{"compound": "Cd2Hg3ZnTe6", "space_group": "Cm", "system": "(010) surface, 6.7 Å film", "method": "DFT (LDA)", "γ_surf [J m⁻²]": 0.29}
{"compound": "2H-tungsten telluride", "system": "isolated sheet, 4-layer-thick film", "method": "MS2", "ionisation energy [eV]": 4.73}
{"compound": "Bi2InSbTe6", "system": "Pb substituting for Bi (site 2 of 2) in a sheet, 1 in 4", "method": "DFT-PBEsol", "lattice constant a [Å]": 4.270, "cell length b [Å]": 7.423, "thickness between the outermost atoms [Å]": 7.421, "⟨d⟩ from the doped site to its 6 NNs [Å]": 3.166, "areal strain based on area per atom [%]": -0.553}
{"compound": "chalcopyrite magnesium germanium arsenide", "method": "SevenNet-0 (machine-learned potential)", "elastic constant C44 [GPa]": 16.66, "Hill-averaged Poisson ratio": 0.363, "longitudinal wave speed cL in a polycrystal [km/s]": 4.127, "aggregate shear-wave velocity VS [km/s]": 1.913, "θD^el [K]": 217.8}
{"compound": "chalcopyrite-type CuPN2", "system": "(110) surface plane, 7.7 Å slab", "method": "PBE+D3(BJ)", "ionisation energy [eV]": 5.61}
{"compound": "Cs2PtCl3F3", "space_group": "Fmm2", "system": "neutral Cl vacancy (site 2 of 2), 36-atom cell", "method": "PBE0", "calculated largest gap near EF [eV]": 3.805, "calculated energy gap between occupied and unoccupied states [eV]": 3.805, "total magnetization of the cell [μ_B]": 1, "maximum site-projected spin moment [μ_B]": 0.617}
{"compound": "cubic Hg4SeS3", "space_group": "P-43m", "method": "DFT-PBEsol", "cell volume per atom [Å^3/atom]": 26.4}
{"compound": "ruthenium iridium silicide RuIrSi2", "system": "(110)-oriented film, ca. 15 Å thick", "method": "DFT-r2SCAN", "mean density of states in a window of roughly ±0.2 eV centred on EF [states/eV per atom]": 0.426}
{"compound": "tetragonal Li2PtF6 (lithium hexafluoroplatinate(IV))", "space_group": "P42/mnm", "system": "(001) surface plane, 18.3 Å slab", "method": "DFT (LDA)", "γ_surf [J m⁻²]": 0.59}
{"compound": "GeSiO4", "space_group": "P21", "method": "DFT-PBE", "effective mass of electrons [m0]": 0.60}
{"compound": "monoclinic zinc indium gallium telluride Zn2InGa3Te8", "space_group": "C2", "method": "DFT-PBEsol", "density [g/cc]": 5.766, "average distance from each atom to its closest neighbor [Å]": 2.649, "lattice constant a [Å]": 8.427, "cell length b [Å]": 11.94, "lattice constant c [Å]": 8.445, "angle β between the conventional lattice vectors a and c [°]": 90.01}
{"compound": "4H-silicon carbide", "space_group": "P63mc", "system": "(10-10) surface plane, 10.7-Å-thick slab passivated with hydrogen", "method": "PBE+D4", "remark": "doubtful: it includes the strain energy of another functional's geometry", "surface energy γ relative to the bulk crystal and gas-phase H2 [J m⁻²]": 0.256}
{"compound": "KF", "space_group": "Fm-3m", "method": "HSE06@PBE", "calculated Eg [eV]": 8.09, "measured": "band gap = 10.8 eV (rock salt, mostly low-temperature values)"}
{"compound": "GaAl2N3", "space_group": "P3m1", "system": "neutral Ga-on-Al antisite (site 1 of 2), 24-atom cell, from the pure elements", "method": "DFT-PBE", "remark": "doubtful: it includes the strain energy of another functional's geometry", "formation energy E_f [eV]": 1.90}
{"compound": "rhombohedral Cd5S2SeTe2", "space_group": "R3m", "method": "SevenNet-l3i5 (machine-learned potential)", "formation energy [eV/atom]": -0.54}
{"compound": "orthorhombic ZnNiAs2Te2", "space_group": "Pmn21", "method": "DFT (LDA)", "formation energy [eV/atom]": -0.02}
{"compound": "trigonal AlBN2", "space_group": "P3m1", "system": "(11-20) surface plane, 7.1 Å slab", "method": "WC", "calculated smallest valence-to-conduction band gap at the same k-point [eV]": 2.614}
{"compound": "stannite CZGSe", "space_group": "I-42m", "system": "Mn_{Cu} defect, 1 in every 8 substituted", "method": "DFT-PBE", "remark": "doubtful: the moment doesn't fit the electron count, so bands are partly filled on this k-mesh", "calculated energy gap between occupied and unoccupied states [eV]": 0.000}
{"compound": "cubic In (indium)", "space_group": "Fm-3m", "system": "(001) surface plane, 21.1 Å slab", "method": "DFT-PBEsol", "average distance from each atom to its closest neighbor [Å]": 3.269, "film thickness measured between the outermost atomic centers [Å]": 18.54, "shortest interatomic distance [Å]": 3.253}
{"compound": "tetragonal tantalum titanium carbide Ta3TiC4", "space_group": "P4/mmm", "method": "DFT-PBEsol", "mean density of states in a window of roughly ±0.4 eV centred on EF [states/eV per atom]": 0.302}
{"compound": "AlOCl", "space_group": "Pmmn", "system": "sheet, 2 layers", "method": "HSE06@PBE", "ionisation energy [eV]": 8.87}
{"compound": "tetragonal titanium cobalt nickel silicide TiCoNiSi2", "space_group": "I-4m2", "system": "(100) surface plane, 3.6 Å slab", "method": "DFT-PBEsol", "work function Φ [eV]": 4.39}
{"compound": "monoclinic Al5GaSb3As3", "space_group": "Pm", "method": "DFT-PBE", "effective mass of electrons [m0]": 0.11}
{"compound": "Ti2NbSnS8", "space_group": "P-1", "method": "PBE+D3(BJ)", "density [g/cc]": 3.971, "average distance from each atom to its closest neighbor [Å]": 2.448, "lattice constant a [Å]": 6.575, "cell length b [Å]": 6.578, "lattice constant c [Å]": 6.966, "mean Sn–neighbor distance (6 nearest neighbors) [Å]": 2.556}